r²SCAN run on Mg2Hg2Pb3GeAs8 in C2, #5 finished: enthalpy of formation = -0.1 eV atom⁻¹
MACE-MPA-0 (machine-learned potential) run on InLuO3 in Cmcm, #63 finished: enthalpy of formation = -2.7 eV atom⁻¹
SevenNet-l3i5 (machine-learned potential) run on AlIn2Ga3As2Sb4 in C222, #21 finished: enthalpy of formation = 0.0 eV atom⁻¹
PET-OMat-S (machine-learned potential) run on CoRhSb4 in Pc, #7 finished: enthalpy of formation = -0.3 eV atom⁻¹